DFT results

Sm3CoGaS7 (P63, hexagonal) by DFT (r2SCAN) → mh* (ab plane) 13 mₑ, effective hole mass along the crystallographic c axis 2.7 mₑ
BiHP4O12 (P-1, triclinic) by DFT (r2SCAN) → hole mass 12° off the c-axis 11 mₑ, hole effective mass at 13° from [1−10] 16 mₑ, hole effective mass at 16° from the normal to the bc plane 48 mₑ
Al2SbP (I-42d) by r²SCAN+rVV10 → mh* (ab plane) 0.66 mₑ, effective hole mass along the crystallographic c axis 0.49 mₑ
SrHg2Cl6 (C2/m, monoclinic) by r²SCAN+rVV10 → hole eff. mass (4° from a) 0.62 mₑ, mh* (∥ b) 2.3 mₑ, hole effective mass at 4° from the c* axis 6.5 mₑ
C5H16NO5P (P-1, triclinic) by r²SCAN+rVV10 → hole effective mass at 3° from [1−10] 8.2 mₑ
AgPb2Cl5 (C2/c) by r²SCAN+rVV10 → effective hole mass along the crystallographic c axis 0.69 mₑ, mh* (∥ b) 0.85 mₑ
Sr3As4S9 (Pna21, orthorhombic) by DFT (r2SCAN) → effective hole mass along the crystallographic c axis 4.1 mₑ, mh* along a 12 mₑ, mh* (∥ b) 35 mₑ
Mg2VWO6 (P1, triclinic) by r²SCAN+U → hole effective mass at 20° from the c* axis 1.5 mₑ, hole effective mass at 22° from [1−11] 4.4 mₑ, hole effective mass mh* at 11° from [010] 5.9 mₑ
BaCuBr3 (P21/c) by r²SCAN+rVV10 → hole mass 7° off the c-axis 13 mₑ, mh* (∥ b) 15 mₑ, hole effective mass at 7° from the normal to the bc plane 26 mₑ
CaBiO2(NO3) (Imm2, orthorhombic) by r²SCAN+rVV10 → mh* (∥ b) 3.3 mₑ, mh* along a 3.8 mₑ, effective hole mass along the crystallographic c axis 19 mₑ
BeSe (P42/mnm) by DFT (r2SCAN) → mh* (ab plane) 0.51 mₑ, effective hole mass along the crystallographic c axis 1.3 mₑ
Np(PO4)F (C2/m, monoclinic) by DFT (r2SCAN) → mh* along a 8.3 mₑ, mh* (∥ b) 14 mₑ
RbGa(HPO3)2 (P63mc, hexagonal) by DFT (r2SCAN) → mh* (ab plane) 1.2 mₑ
LiCrV(P2O7)2 (P1) by r²SCAN+U → mh* along a 3.1 mₑ
BaSeF6 (R-3m, rhombohedral) by DFT (r2SCAN) → mh* (ab plane) 2.8 mₑ, effective hole mass along the crystallographic c axis 31 mₑ
TlLaZnSe3 (Cmcm, orthorhombic) by r²SCAN+rVV10 → mh* along a 0.51 mₑ, mh* (∥ b) 0.65 mₑ, effective hole mass along the crystallographic c axis 1.2 mₑ
Li2TlGaSe4 (I-4, tetragonal) by r²SCAN+rVV10 → mh* (ab plane) 1.0 mₑ, effective hole mass along the crystallographic c axis 0.94 mₑ
Ba2LaCu2CoO7 (Pmmm, orthorhombic) by r²SCAN+U → mh* (∥ b) 0.42 mₑ, mh* along a 0.44 mₑ
(H3O)BF4 (P-1, triclinic) by r²SCAN+rVV10 → hole effective mass at 10° from the normal to the bc plane 7.7 mₑ, hole effective mass at 10° from [01−1] 16 mₑ
CaNpVO6 (C2/c, monoclinic) by DFT (r2SCAN) → mh* along a 25 mₑ
LaCoAsO6 (C2, monoclinic) by r²SCAN+U → hole effective mass at 2° from [101] 2.3 mₑ, hole effective mass at 6° from [10−1] 3.2 mₑ, mh* (∥ b) 3.6 mₑ
Mg2BrCl3 (R-3m) by r²SCAN+rVV10 → mh* (ab plane) 5.5 mₑ, effective hole mass along the crystallographic c axis 0.73 mₑ
Tl2ZnSnCl6 (P1, triclinic) by r²SCAN+rVV10 → mh* along a 0.65 mₑ, hole effective mass at 16° from [111] 1.2 mₑ, hole effective mass at 15° from [11−1] 12 mₑ
C16H28N2NiO8 (P-1, triclinic) by r²SCAN+rVV10 → hole mass 4° off the c-axis 9.5 mₑ, hole effective mass at 4° from the normal to the bc plane 19 mₑ